Simulation summary

compound & symmetry & case & method & energy in RPBE above the mixture of its competing phases [meV per atom] \\
\hline
K3OBr & Pm-3m & compare: mixture & RPBE against the same mixture relaxed again & -6 \\
orthorhombic Ni2 Pb1 Sc2 & Cmmm & compare: mixture & RPBE against the same mixture relaxed again & -15 \\
cubic In1 Ni2 Ti1 & Fm$\bar{3}$m & compare: mixture & RPBE against the same mixture relaxed again & 26 \\